K2NaSbCl6 in R3, neutral K vacancy (site 1 of 2), 30-atom cell
functional: HSE
computed maximum gap around the Fermi energy: 2.831 eV
computed gap between the highest occupied and lowest unoccupied levels: 0.860 eV
net spin magnetic moment per cell: 1 μ_B
largest on-site spin moment: 0.215 μ_B

CsZnBr3 in C2/m
functional: DFT-LDA
remark: doubtful: it relaxed to a cell whose proportions differ from the given one's by over 8%; without LO-TO splitting
maximum zone-center phonon frequency (no LO-TO splitting): 254 1/cm

In6GaP7 in P1, substitutional selenium on the phosphorus site (site 2 of 4), site fraction 1/14
functional: r²SCAN
cell length a: 5.890 Å
unit cell dimension b: 7.229 Å
lattice parameter c: 9.322 Å
mean dopant–neighbour distance over the 4 closest atoms: 2.699 Å
volume change per atom: 2.282 %

UNi2Sn(110) surface in Fm-3m, film thickness 4.5 Å
functional: GGA-PBEsol
mean nearest-neighbour (NN) spacing: 2.596 Å
extent of the slab's atomic coordinates along the surface normal: 2.913 Å
shortest interatomic contact: 2.595 Å

Pb4SnZnTe6 in P1, neutral vacant lead site (site 3 of 4), relative to the pure elements, supercell of 36 atoms
functional: GGA-PBEsol
defect formation energy: 1.5 eV

Ni3Si4 in C2/m
functional: r²SCAN
formation energy: -0.4 eV per atom

AgGa7 in Fm-3m, neutral vacant silver site, simulation box of 32 atoms
functional: SOGGA
DOS within ~0.4 eV of EF: 0.398 states/eV per atom

NiSnSb in Pmn21
functional: GGA-PBEsol
bulk modulus B: 92 GPa

BaZnO2 in Pna21, (010) surface, 7.3 Å film
functional: GGA-PBEsol
ionisation energy: 4.2 eV

IrNi5(10-10) surface in P-62m, film thickness 15.0 Å
functional: GGA-PBEsol
DOS within ~0.2 eV of EF: 1.633 states/eV per atom
spin polarisation near the Fermi level: -48.14 %
largest on-site spin moment: 0.767 μ_B

Ta3In in Pm-3n, Cd substituting for In, 1 in 8
functional: r²SCAN
DOS within ~0.4 eV of EF: 1.166 states/eV per atom

IrSn2 in Fm-3m, substitutional magnesium on the tin site, site fraction 1/16
functional: r2SCAN+SOC
DOS within ~0.4 eV of EF: 0.434 states/eV per atom